Calculated properties

Within ωB97X-D3(BJ), gaseous SnMeF⁻ (doublet, anion of: fluoro(methyl)tin) is found to have a stockholder (Hirshfeld) charge on Sn of -0.25 e, a Hirshfeld fragment charge of the CH3 ligand of -0.33 e, a stockholder (Hirshfeld) charge on F of -0.42 e, an unpaired spin population on tin from Hirshfeld analysis of 0.89, an integrated Hirshfeld spin density on the methyl group of 0.07 and an unpaired spin population on fluorine from Hirshfeld analysis of 0.04. gaseous SnCl2(OH)2⁻ (doublet, anion of: dichlorodihydroxotin) was studied in ωB97X-D3(BJ), where its stockholder (Hirshfeld) charge on Sn equals 0.39 e, its Hirshfeld charge per Cl atom equals -0.40 e, its q_Hirshfeld per OH ligand equals -0.30 e, its unpaired spin population on tin from Hirshfeld analysis equals 0.53, its per-atom Cl Hirshfeld spin population equals 0.17 and its Hirshfeld spin population per hydroxo ligand equals 0.07.